Computed values

DFT (PBEsol) run on PdRb2H6 [Fm-3m], +0.8% uniaxial strain along [110] finished: lowest optical phonon at the zone centre (negative if imaginary) = 73.74 cm⁻¹, mean electronic relative permittivity = 2.844, long-wavelength refractive index (mean over directions) = 1.687
HSEsol run on RuNbTa2N4 [Pmm2] finished: computed band gap = 0.00 eV